{"compound": "aqueous-phase reaction of NH2O⁻ with the hydrogen-terminated Si10 cage that cleaves the Si(OH)F-Si bond at an edge site representing the (100) surface", "system": "associative pathway, 3 additional explicit waters, etchant concentration 1 mol/L", "method": "LC-ωPBE-D3(BJ)/SMD//B3LYP-D4", "remark": "this method missed its lab check", "Gibbs energy of activation at 25 °C taken as the largest increase from the reactants or any preceding minimum [kJ/mol]": 33.6, "log10 of the Eyring rate constant per bond (s⁻¹) at 25 °C and 1 M etchant": 6.9}
{"compound": "splitting of the silicon–chlorine bond of Si(SiH3)3–Cl (a cluster mimicking silicon etched with a halogen) by OH⁻ in water", "system": "direct mechanism with no adduct intermediate, 2 additional explicit waters, etchant concentration 1 mol/L", "method": "PBE0-D3(BJ)/SMD//B3LYP-D4", "remark": "this method missed its lab check; rough, as its top isn't a saddle", "Gibbs energy of activation at 25 °C taken as the largest increase from the reactants or any preceding minimum [kJ/mol]": 38.0, "log10 of the Eyring rate constant per bond (s⁻¹) at 25 °C and 1 M etchant": 6.1}
{"compound": "F⁻-induced scission of the In–O bond of In(OH)2(H2O)-OSi(OH)3 (a model cluster for In silicate) in water", "system": "3 added explicit waters, c(etchant) = 1 mol/L, via initial addition of the new group to the metal", "method": "LC-ωPBE-D3(BJ)/SMD//B3LYP-D4", "remark": "this method missed its lab check; the metal has fewer neighbors than in many solids, so may react far more easily than its film; the metal may hold too few waters; ωB97M-V's barriers on metals are below measured ones; forms with a further bridge, which can be much lower, were left out", "Gibbs energy of activation at 25 °C taken as the largest increase from the reactants or any preceding minimum [kJ/mol]": 27.1, "log10 of the Eyring rate constant per bond (s⁻¹) at 25 °C and 1 M etchant": 8.0}
{"compound": "HF/HCl-induced Si–O scission in Si(OSiH3)(OH)F-OSiH3 (a cluster mimicking SiO2) in aqueous medium", "system": "1 M pre-complexed etchant, +3 explicit H2O, associative route", "method": "ωB97M-V/SMD//B3LYP-D4", "remark": "this method missed its lab check", "Gibbs energy of activation at 25 °C taken as the largest increase from the reactants or any preceding minimum [kJ/mol]": 46.9, "log₁₀(k_TST/s⁻¹) per bond (25 °C, [preassociated etchant] = 1 M)": 4.6}
{"compound": "breaking of the Ti-O bond in a cluster model of TiO2, Ti(OH)3-OTi(OH)3, on reaction with HF in the aqueous phase", "system": "2 added explicit waters, c(etchant) = 1 mol/L, via initial addition of the new group to the metal", "method": "r2SCAN-D4/SMD//B3LYP-D4", "remark": "this method missed its lab check; the metal has fewer neighbors than in many solids, so may react far more easily than its film; the metal may hold too few waters; ωB97M-V's barriers on metals are below measured ones; forms with a further bridge, which can be much lower, were left out", "Gibbs energy of activation at 25 °C taken as the largest increase from the reactants or any preceding minimum [kJ/mol]": 57.1, "log10 of the Eyring rate constant per bond (s⁻¹) at 25 °C and 1 M etchant": 2.8}
{"compound": "the aqueous oxidation of the Si-Ge bond of SiH2(GeH3)-GeH3 (a cluster model of SiGe) by H2O2", "system": "1 further explicit water, etchant at 1 mol/L, an alternative to the lowest path found, multistep oxidation", "method": "DLPNO-CCSD(T)/CBS//B3LYP-D4 plus ωB97M-V/SMD solvation", "remark": "this method missed its lab check; ωB97M-V's barriers for Ge and SiGe are far above those from measured etch rates", "Gibbs energy of activation at 25 °C taken as the largest increase from the reactants or any preceding minimum [kJ/mol]": 156.4}
{"compound": "rupture of the Si–O linkage of Si(OSiH3)2(OH)-OH (a molecular model of SiO2) in water on attack by HO2⁻ (whose O–O linkage stays intact)", "system": "microsolvated by 3 extra waters, 1 mol/L etchant, associative route, not the most favorable path found", "method": "ωB97M-V/SMD//B3LYP-D4", "remark": "this method missed its lab check", "Gibbs energy of activation at 25 °C taken as the largest increase from the reactants or any preceding minimum [kJ/mol]": 71.7}
{"compound": "the aqueous cleavage of the Sn-O bond of Sn(OH)3-OIn(OH)2(H2O) (a cluster model of an oxide of In, Ga, Zn or Sn, such as IGZO or ITO) by oxalic acid", "system": "3 further explicit waters, etchant at 1 mol/L, a path on which the metal first binds the new group", "method": "ωB97M-V/C-PCM//B3LYP-D4", "remark": "this method missed its lab check; the metal has fewer neighbors than in many solids, so may react far more easily than its film; the metal may hold too few waters; ωB97M-V's barriers on metals are below measured ones; forms with a further bridge, which can be much lower, were left out", "Gibbs energy of activation at 25 °C taken as the largest increase from the reactants or any preceding minimum [kJ/mol]": 61.1, "log10 of the Eyring rate constant per bond (s⁻¹) at 25 °C and 1 M etchant": 2.1}